DD-PBE0 on HSE06 geometries gives P on Ge's site next to a vacancy of Si in zinc-blende SiGe [F-43m] (an ordered alloy, charge 0, spin 1/2, about Cs symmetry, nucleus: Si with 4 Ge at 2.40 to 2.41 Å, 6.1 Å from the atom with the most spin, mean of 2 alike) (remark: the isotropic part lacks core polarization) an isotropic ²⁹Si hyperfine coupling a of -11.7 MHz and an axial ²⁹Si hyperfine coupling b (A∥ = a + 2b) of -2.43 MHz.
LAK with a full core hole on r2SCAN geometries predicts that an O atom (neighbours In at 2.07 Å (which has 5 O), In at 2.12 Å (5 O), In at 2.16 Å (5 O); 2.6 Å from the defect) at an O vacancy (charge +2; the missing O was bonded to 3 In and 1 Zn; nearest metals Zn at 2.3 Å, In at 2.3 Å, In at 2.4 Å, In at 2.7 Å and Zn at 3.1 Å) in amorphous oxide with a metal composition of In:Ga:Zn = 10:1:1 (remark: such values missed their lab check; a learned potential made the glass) has a shift of the onset of the O K-edge absorption (relative to the same atom without the defect) of 0.08 eV and a shift of the centroid of the O K-edge absorption (relative to the same atom without the defect) of 0.20 eV.
r2SCAN predicts that a vanadium dopant on a Ti site in anatase titanium dioxide [I4_1/amd] (charge +1, atom: Ti with 6 O at 1.91 to 2.09 Å, 3.0 Å from the defect) has a Bader charge of Ti (ground state) of 2.33 e and a change in the Bader charge of Ti (from the perfect crystal) of 0.00 e.
r2SCAN predicts that a Zn atom (bonded to 4 O; 3.37 Å from the defect) at interstitial H (charge +1; as a hydroxyl; nearest metals Zn at 2.5 Å, Zn at 2.5 Å, Zn at 2.5 Å, Zn at 2.9 Å and Ga at 2.9 Å) in Ga-Zn-O in the amorphous phase (Ga:Zn at. ratio 1:2) (remark: such values missed their lab check; a learned potential made the glass) has a quadrupole coupling C_Q of ⁶⁷Zn of -12.1 MHz and a field-gradient asymmetry η of 0.55.
r2SCAN gives wurtzite-structure AlN with 33.3% of its cation sites occupied by Sc (fully relaxed, single Al32Sc16N48 SQS) (remark: the same calculation in r2SCAN+rVV10 missed its lab check) an optical permittivity perpendicular to c of 4.95 and an optical permittivity along c of 5.19.
r2SCAN-D4/SMD//B3LYP-D4 predicts that the aqueous-phase reaction of HF2⁻/NH4⁺ with the low-k OSG model cluster Si(CH3)(OH)2–OSiH3 that breaks the Si–O bond (3 additional explicit water molecules, 1 M preassociated etchant, associative pathway) (remark: this method missed its lab check; the change with temperature is unreliable) has a log10 of the Eyring rate per bond in s⁻¹ (80 °C, 1 mol/L of preassociated etchant) of 2.1.
transition-state theory on optB88-vdW//r2SCAN+rVV10 gives the reaction O-H* + Ta(NMe2)5 → O-Ta(NMe2)4* + HNMe2 (Ta(NMe2)5 = pentakis(dimethylamido)tantalum) on amorphous SiO2 surface with an OH density of 4.1 nm⁻² (1.45 nm² supercell, gas pressure 10 Pa) (remark: r2SCAN+rVV10 missed its lab check on sticking probabilities; a lower path may exist; one patch of a glass that a learned potential made; the slab has a lower form) a log10 of the net rate per site in s⁻¹, ignoring competing reactions (150 °C) of 4.1, a log10 of the net rate per site in s⁻¹, ignoring competing reactions (250 °C) of 4.1, a log10 of the net rate per site in s⁻¹, ignoring competing reactions (350 °C) of 4.0 and a log10 of the net rate per site in s⁻¹, ignoring competing reactions (450 °C) of 4.0.
r2SCAN+rVV10 predicts that a free-standing (100) film of 6 cation layers cut from monoclinic (P21/c) Hf0.5Zr0.5O2 (Hf and Zr in alternate planes, at -1.5% biaxial strain, bare) (remark: this method missed its lab check) has a change from the bulk in the spacing between cation layers 1 and 2 (counted from the surface, mean of both faces) of -1.8 %, a change from the bulk in the spacing between cation layers 2 and 3 (counted from the surface, mean of both faces) of 0.3 % and a change from the bulk in the spacing between cation layers 3 and 4 (counted from the surface, mean of both faces) of -0.2 %.
r2SCAN ΔSCF on r2SCAN+rVV10 geometries gives a C atom (bonded to H and 2 N; C-N 1.32 to 1.34 Å) of intact adsorbed 1,2,4-triazole on clean TiN(100) surface (surface coverage 0.86 nm⁻²) (remark: not checked against measurements; a charge-transfer final state, so the main line may lie higher) a core-level C 1s binding-energy shift (relative to C bonded to H and 2 N in gaseous triazole, 1.32 and 1.34 Å from its heavy neighbours, after adding the adsorbate-free surface's work function) of -3.31 eV and a final-state (screening) part of the C 1s shift (relative to C bonded to H and 2 N in gaseous triazole, 1.32 and 1.34 Å from its heavy neighbours, after adding the adsorbate-free surface's work function) of -3.73 eV.
LAK on r2SCAN geometries predicts that an O atom (neighbours Zn at 1.98 Å (which has 5 O), In at 2.05 Å (4 O), In at 2.13 Å (5 O); 2.74 Å from the defect) at interstitial H (charge -1; as H on metal; nearest metals Zn at 1.7 Å, In at 1.9 Å, Ga at 2.9 Å, In at 3.1 Å and Ga at 3.5 Å) in a-InGaZnO4 cooled at a rate of 270 × 10¹² K/s (remark: such values missed their lab check; a learned potential made the glass; usually not the lowest form at this charge; includes a lasting rearrangement of the glass) has a quadrupole coupling C_Q of ¹⁷O of 5.37 MHz and a field-gradient asymmetry η of 0.71.
ωB97X-D3(BJ) gives the product complex of the gas-phase reaction SiCl3(CH2CH2CH3) + Si(NH2)4 → Si(NH2)3(NHSiCl2(CH2CH2CH3)) + HCl (singlet; second reactant: a molecular model of an amino group; surface modeled: silicon nitride) a H-Cl distance (bond that the reaction forms) of 1.39 Å and a H-Cl Mayer bond order (bond that the reaction forms) of 0.78.
r2SCAN+rVV10 predicts that the reaction H* + H* → H2(g) (recombinative desorption) at two neighbouring top atoms (C-H and C-H) on H-covered diamond(111) (0.88 nm² cell) has a zero-point correction to the activation barrier of -0.33 eV and a zero-point correction to the reaction energy (to the separated products) of -0.41 eV.
r2SCAN gives substitutional S on the Al site at the Σ3 (111)[1-10] symmetric tilt grain boundary of CsCl-type IrAl (Γ = 1/0.62 atoms/nm²) (remark: not checked against measurements; the fracture surfaces are metastable) a Rice-Wang change in the work of separation per solute atom (negative if embrittling) (solute left where the cleavage finds it) of -2.32 eV, a change in the work of separation per area (solute left where the cleavage finds it) of -0.60 J/m² and a free-surface segregation energy from a substitutional site in bulk IrAl (negative if bound) (solute left where the cleavage finds it) of -4.54 eV.
r2SCAN-D4/SMD//B3LYP-D4 with 12 explicit outer waters predicts that the aqueous half-reaction [MoOF5(OH)]²⁻ + e⁻ ⇌ [MoOF5(OH)]³⁻ (remark: the method's mean absolute error on like measurements is 0.30 V) has a standard reduction potential vs SHE of -0.60 V.
PBEsol ΔSCF on HSE06 geometries predicts that the mean line of the regular Si atoms inside the Si in a stack of SiO2 on Si(001) under 1.5% biaxial tension (remark: one small model of the interface) has a core-level Si 2p binding energy (from the valence band maximum of Si, calibrated to one measured line) of 99.75 eV.
r2SCAN+rVV10 predicts that polar orthorhombic (Pca21) HfO2 with Y on 6.25% of the cation sites and compensating vacancies on 1.56% of the O sites ((001) film, biaxial strain ε = -2%, one quasi-random cation arrangement in a Hf30Y2O63 cell) has a volume per cation site of 32.59 Å³, a mean polar displacement of the anions from their fluorite sites of 0.284 Å and a mean in-plane stress (positive if tensile) of -10.0 GPa.
r2SCAN predicts that an O vacancy filled by one H in amorphous In-Ga-Zn oxide, In:Ga:Zn atomic ratio 1:2:1 (remark: a learned potential made the glass; not checked against measurements; in r2SCAN it would probably ionise first at some sites) has a standard deviation over sites of the lowest single-hop barrier (charge +1, from H on metal to a hydroxyl) of 0.26 eV and a standard deviation over sites of the lowest single-hop barrier (charge +1, H moves among the metals) of 0.45 eV.
rev-vdW-DF2 predicts that the reaction MoH2Cp2* → MoHCp2* + H* on Si-terminated tetragonal MoSi2(112) precovered with 15.7 Si per nm² (lateral cell area: 1.65 nm²) (remark: this method missed its lab check on clean surfaces' barriers; the surface itself rearranges; the layer rearranges into a lower form than its reference; an adsorbed state may be short-lived; the barrier may be far too high, as the path may not begin at the reactant's lowest pose; the search may have missed a lower arrangement of the layer; the layer is metastable) has an activation barrier from the adsorbed reactant of 1.36 eV.
HSE06 on r2SCAN+rVV10 geometries gives polar orthorhombic (Pca21) ZrO2 with Ba on 3.12% of the cation sites and compensating vacancies on 1.56% of the O sites (ε = +1% (biaxial), (111) film, Zr31BaO63 SQS supercell, uniform P reversal along the tetragonal-mediated path) (remark: not checked against measurements; the reversed state isn't stable) a barrier to reach the tetragonal phase of 29.6 meV per formula unit.
PBEsol gives rutile TiO2 with 1 Ti replaced by Al and 1 by Ta in a supercell of 8 formula units (fully strained (110) epilayer on RuO2, lowest-energy configuration sampled, SG Cm, axes as in ideal rutile, a ≤ b) (remark: the same calculation in PBEsol on the r2SCAN+rVV10 structure missed its lab check; for one orientation of the dopants) an optical permittivity along a of 6.46, an optical permittivity along b of 6.46 and an optical permittivity along c of 7.29.
r2SCAN-D4/SMD//B3LYP-D4 gives the aqueous cleavage of the Si-C bond of Si(OH)3-CH2SiH3 (a cluster model of SiC or SiCO) by HF with H3O⁺ (3 further explicit waters, etchant at 1 mol/L, its parts already together, dissociative path) (remark: this method missed its lab check) a Gibbs energy barrier at 25 °C (largest rise from the reactants or any minimum reached first) of 134.8 kJ/mol and a log10 of the Eyring rate per bond in s⁻¹ (25 °C, 1 mol/L of preassociated etchant) of -10.8.
RPBE predicts that the jump of one solute Sb atom into a neighboring Nb vacancy in Nb [Im-3m] (2.86 Å jump with fractional vector 0.5, 0.5, 0.5) (remark: not checked against measurements) has an energy barrier of 0.68 eV.
rev-vdW-DF2 predicts that CCHCHC* dissociation into CHCHC* and C* on the Al-terminated γ-TiAl(110) surface has a C-C distance in the transition state (breaking bond) of 2.21 Å, a magnitude of the transition state's imaginary frequency (rigid slab) of 388 cm-1, a net Bader charge on the adsorbate in the transition state of -4.31 e and a zero-point correction to the forward barrier of -0.06 eV.
transition-state theory on PBE0-D3(BJ) predicts that the gas-phase reaction MoCp(allyl)(CO)2 + NH3 → Mo(allyl)(NH2)(CO)2 + CpH (remark: not checked against measurements; the saddle lies below the separated products; the barrier from the reactants' complex may be much higher) has a log10 of the rate per molecule in s⁻¹ under 100 Pa of the co-reactant (200 °C) of -19.2, a log10 of the rate per molecule in s⁻¹ under 100 Pa of the co-reactant (300 °C) of -15.4 and a log10 of the rate per molecule in s⁻¹ under 100 Pa of the co-reactant (400 °C) of -12.7.
LAK on r2SCAN geometries gives an O atom (bonded to 3 Ga; 2.67 Å from the defect) at an O vacancy holding one H (charge +1; as H on metal; the missing O was bonded to 3 Ga; nearest metals Ga at 1.7 Å, Ga at 1.9 Å, Ga at 2.5 Å, Ga at 3.1 Å and Ga at 3.5 Å) in a-Ga2O3 (remark: such values missed their lab check; a learned potential made the glass) a quadrupole coupling C_Q of ¹⁷O of 4.69 MHz.
r2SCAN+rVV10 predicts that single lead adatom on a suspended hexagonal SiO2 bilayer without defects (relaxed adsorption geometry) has a Bader charge of Pb of 0.03 e, a Hirshfeld moment of Pb of 1.83 μB, a net spin moment of 2 μB and a shortest Pb-O distance of 2.80 Å.
scalar-relativistic CCSD(T) gives a free pair of neutral boron and calcium atoms (zero of energy at infinitely separated atoms, lowest electronic state obtained) (remark: not checked against measurements) an interaction energy (1.4 Å apart) of 6.705 eV, an interaction energy (1.5 Å apart) of 5.016 eV, an interaction energy (1.6 Å apart) of 3.737 eV, an interaction energy (1.8 Å apart) of 1.578 eV, an interaction energy (2 Å apart) of 0.278 eV and an interaction energy (2.2 Å apart) of -0.254 eV.
RPBE gives Rh Σ5 (001) twist GB (fcc) with Cu (Γ = 1/0.72 atoms/nm²) (remark: the same calculation in r2SCAN missed its lab check) a segregation energy from a substitutional site in bulk Rh (negative if bound) (most stable site) of -0.20 eV.
RPBE predicts that a Si_Ta center in WC-type tantalum nitride (remark: a doubtful electronic state; not checked against measurements) has a relaxation volume of -1.3 Å³, a slope of the formation energy with tensile biaxial strain in the (001) plane of 128 meV/% and a slope of the formation energy with tensile strain under uniaxial stress along [100] of 45 meV/%.
HSE06 gives a Ga dangling bond (backed by three N) with added Cl near the interface of SiO2 on the polar faces of GaN (d = 0.7 Å into GaN, interface 1: Ga-polar GaN(0001)/SiO2) (remark: one site in one model; shallow levels aren't counted; a lower structure may be missing; the passivant also bonds to other atoms; the passivant doesn't stay bonded at the defect; the defect moves or rebonds away from this site) a stable charge with the Fermi level at the VBM of GaN of 2 e and a stable charge with the Fermi level at the CBM of GaN of 0.00 e.
RPBE ΔSCF on r2SCAN+rVV10 geometries gives a surface W atom (bonded to H and 10 W, and to Si of the adsorbate; 0.1 Å above the adsorbate-free surface's top heavy atom; one of 6 alike) beside reacted trisilylamine (split into H8NSi3 (on W) and H (on W)) on clean W(110) (surface coverage 0.88 nm⁻²) (remark: its lab check passed, but had no case like this; other products may be lower) a core-level W 4f7/2 binding energy (from the Fermi level, calibrated to one measured line) of 31.11 eV and a core-level W 4f7/2 binding-energy shift (relative to the substrate's own line) of -0.28 eV.
r2SCAN+rVV10 predicts that polar orthorhombic (Pca21) HfO2 with Zr on 25% of the cation sites (stress-free, one quasi-random Hf24Zr8O64 cell, single domain, axis 1 the long one and 3 along the polarization as counted from fluorite) (remark: not checked against measurements) has a piezoelectric constant d33 of -2.2 pm/V, a piezoelectric constant d31 of -2.4 pm/V, a piezoelectric constant d32 of -2.1 pm/V, a piezoelectric constant d15 of -2.4 pm/V, a piezoelectric constant d24 of 6.9 pm/V and a piezoelectric constant d33,f of a clamped film (along c) of -3.65 pm/V.